Calculated properties

Formula & Symmetry & Case & Theory & G [GPa] & Young's modulus (Y) [GPa] \\
\hline
KLaSe2 & P4/mmm & no spin & DFT (r2SCAN) & 17 & 45 \\
B33 HfNi & Cmcm & - & DFT (r2SCAN) & 35 & 97 \\
HgAg2GeTe4 & I-4, #82 & - & r²SCAN+rVV10 & 14 & 37 \\
lanthanum tantalum nitride La3Ta2N6 & I4/mmm, #139 & - & DFT-PBE & 82.6 & 212 \\